FeIO6Sr (P312), point defect Te_I, sublattice concentration 1/6 by HISS (remark: not the ground state) → net spin moment of the cell 29 μB, largest spin moment on one atom 4.238 μB
CdHg4Se2Te3 (I-4m2), (100) surface, 4.5 Å film by r²SCAN+D4 → ionization potential 5.38 eV
ordered Hf1.5Ti0.5GaSi2 (Cm) by PET-MAD-S 1.6 (machine-learned potential) → formation energy -0.57 eV per atom
Ni3WZn2 (P4/mmm), (110) face, slab thickness = 3.8 Å by GGA-PBEsol → work function 4.52 eV